type-II clathrate CsNa2Si17: calculated and measured properties

### Debye temperature
| source | value | notes |
|---|---|---|
| r2SCAN | 565 K | calculated |
| lab | 416 K | type-II clathrate, single crystal, single-crystal X-ray diffraction |